compound; case; method; remark; result
amorphous Si2N2O; reaction Si-N + HCl → Si-Cl + H-N of one molecule with one Si-N bond, at one 1.72 Å bond picked for a low transition state, with the attacked Si bonded to 1 O and 3 N, and the leaving N to 3 Si at angles of 87° and 122° to the bond; r2SCAN+rVV10; "a learned potential made the glass; the highest of 2 saddles; the attacked bond doesn't fully break"; zero-point correction to the transition-state energy (relative to the free gas and the empty glass) 0.00 eV
Ge(110) with a monolayer of H (one on each outermost Ge atom); etch step (*Ge)(*GeH)2Ge(NH2) + HCl(g) → (*Ge)(*GeH)GeCl(NH2) + *GeH2 (HCl breaking the Ge-Ge chain bond), cell area 1.36 nm²; r2SCAN+rVV10; -; "zero-point correction to the transition-state energy (relative to the separated reactants) 0.00 eV; zero-point correction to the reaction energy (from the separated reactants to the product) 0.06 eV"
β-Si3N4(10-10) with 4.5 NH2 and 4.5 NH per nm²; etch step (*N)3Si(NH2) + HF(g) + H2O(g) → (*N)3SiF + H2O(g) + NH3(g) (HF replacing NH2, with H2O as the proton's relay), 1.32 nm² cell; r2SCAN+rVV10; -; "zero-point correction to the transition-state energy (relative to the separated reactants) 0.18 eV; zero-point correction to the reaction energy (from the separated reactants to the separated products) 0.03 eV"